1. orthorhombic perovskite yttrium indium oxide: HSE formation energy -2.63 eV/atom